formula; space group; case; theory; remark; result
NiSi; Pnma, no. 62; Cl interstitial (Cl(i)), most stable site, Cl takes a site of Si and pushes that atom out, Cl next to 6 Ni and 3 Si, one Si atom moved from its own site to a site of Ni, host Ni displaced off the lattice sites, Cl taken from HCl with release of H2; DFT (r2SCAN); "not checked against measurements; the small cell strains the interstitial, raising its energy"; "solution energy (without zero-point energy) 5.64 eV; solution energy (with zero-point energy) 5.62 eV"
SiO2 (amorphous, densified); -; one Cl2 molecule, at one cell's lowest site, centred 2.48 Å from the nearest atom of the undisturbed glass, closest contact Cl to O 2.78 Å; r2SCAN on r2SCAN+rVV10 geometries; "not checked against measurements; the glass is a bond-switching model; for the intact gas, which may also react with the glass"; solution energy (from the free gas, negative if bound) 0.74 eV
TaSi2; P6222, no. 180; Ag interstitial (Ag(i)); RPBE on r2SCAN geometries; not checked against measurements; solution energy (against bulk Ag) 5.43 eV
Si4O5N2 in the amorphous state; -; one H2 molecule, at one cell's lowest site, centred 2.85 Å from the nearest atom of the undisturbed glass, closest contact H to O 2.72 Å; PBE0-D3(BJ) on r2SCAN+rVV10 geometries; "not checked against measurements; a learned potential made the glass"; solution energy (from the free gas, negative if bound) -0.14 eV
MoN; Pnma, no. 62; Mo-site Ni (NiMo), rich limits set by the pure elements or spontaneous vacancies, ignoring other compounds; DFT (r2SCAN); "not checked against measurements; the perfect host can distort, which makes this less sure"; "solution energy (Mo-rich, Ni from bulk Ni) 1.71 eV; solution energy (N-rich, Ni from bulk Ni) 0.68 eV"
borophosphosilicate glass with a 3:2:14 molar ratio of boron to phosphorus to silicon (model composition Si28B6P4O75); -; one H2 molecule, at one cell's lowest site, centred 3.06 Å from the nearest atom of the undisturbed glass, closest contact H to O 2.73 Å; PBE0-D3(BJ) on r2SCAN+rVV10 geometries; "not checked against measurements; the glass is a bond-switching model"; solution energy (from the free gas, negative if bound) -0.18 eV
Ru; P63/mmc, no. 194; one carbon atom captured by a single vacancy, C next to 5 Ru, including the vacancy's formation, C taken from diamond; RPBE on rescaled r2SCAN geometries; not checked against measurements; solution energy (without zero-point energy) 3.25 eV
ScAl3; Pm-3m, no. 221; Al-site Ti (TiAl), rich limits set by the pure elements or spontaneous vacancies, ignoring other compounds; PBEsol on r2SCAN geometries; not checked against measurements; "solution energy (Al-rich, Ti from bulk Ti) 0.75 eV; solution energy (Sc-rich, Ti from bulk Ti) 0.12 eV"
AuAl2; Fm-3m; F trapped at a vacancy of Al, F next to 1 Al, including the vacancy's formation, F taken from F2 gas, removed Al referred to the pure element; r2SCAN+rVV10 on rescaled r2SCAN geometries; not checked against measurements; solution energy (without zero-point energy) -0.87 eV
hydrogenated amorphous silicon carbide (SiC:H) with 42% H (modelled as Si40C44H60); -; one N2 molecule, at one cell's lowest site, centred 2.27 Å from the nearest atom of the undisturbed glass, closest contact N to H 2.29 Å; r2SCAN+rVV10; "not checked against measurements; the glass is a bond-switching model"; "solution energy (from the free gas, negative if bound) 0.03 eV; zero-point correction to the solution energy 0.04 eV"
TaN; P-62m; O trapped at a vacancy of N, O next to 5 Ta, including the vacancy's formation, O taken from O2 gas, removed N referred to the pure element; DFT (r2SCAN); not checked against measurements; "solution energy (without zero-point energy) -0.63 eV; solution energy (with zero-point energy) -0.59 eV"
one Li atom incorporated in the a-SiC:H network with 42% H; -; charge +1, Fermi level at mid-gap, mean over cells' lowest sites; DFT (r2SCAN); "not checked against measurements; the glass is a bond-switching model; the glass settled further in some cells"; "solution energy (against bulk Li) 0.06 eV; solution energy (against a free Li atom) -1.51 eV"
hydrogenated amorphous silicon carbonitride (a-SiCN:H, 21 at.% H, Si46N32C26H28 cell); -; one He atom, at one cell's lowest site, centred 2.23 Å from the nearest atom of the undisturbed glass, closest contact He to H 2.23 Å; r2SCAN on r2SCAN+rVV10 geometries; "not checked against measurements; the glass is a bond-switching model"; solution energy (from the free gas, negative if bound) 0.01 eV
amorphous carbon-doped silicon oxide (SiCOH) with a methyl/Si molar ratio of unity (represented by Si22C22O33H66); -; one Xe atom, at one cell's lowest site, centred 1.97 Å from the nearest atom of the undisturbed glass, closest contact Xe to H 3.03 Å; rev-vdW-DF2 on r2SCAN+rVV10 geometries; "not checked against measurements; the glass is a bond-switching model"; solution energy (from the free gas, negative if bound) -0.17 eV
Ta2N; P-31m; Cu on Ta's site, rich limits set by the pure elements or spontaneous vacancies, ignoring other compounds; RPBE on r2SCAN geometries; not checked against measurements; "solution energy (Ta-rich, Cu from bulk Cu) 2.30 eV; solution energy (N-rich, Cu from bulk Cu) 1.13 eV"
W2C; P-31m; Si on C's site, the lowest of the inequivalent sites; RPBE on r2SCAN geometries; not checked against measurements; solution energy (against bulk Si and diamond) 3.41 eV